Within r²SCAN+rVV10, Pnma Ni3B(010) on R-3m Sb2Te3(0001) is found to have a minimum distance across the interface d_min of 2.45 Å and a dipole potential step across the interface of 0.53 eV. Within r²SCAN+rVV10 with HSE06 band edges, hexagonal Ti3Al(0001) on a cubic SrTe(100) substrate (remark: this method failed a lab check: a barrier's change between two metals on one substrate) is found to have a Φ_Bn of 0.31 eV and a Φ_Bp of 1.89 eV. the orthorhombic ScAlN2(110) [wurtzite (10-10)]/monoclinic Ba3As14(010) interface was studied in r²SCAN+rVV10 with HSE06 band edges, where its barrier height for holes going from ScAlN2 to Ba3As14 equals -1.11 eV and its barrier height for electrons going from Ba3As14 to ScAlN2 equals 1.34 eV. Within r²SCAN+rVV10, monoclinic MoO2(010) on top of trigonal CaMg2Bi2(0001) (remark: this method failed a lab check: work of separation) is found to have a work of interfacial separation of 1.07 J m-2.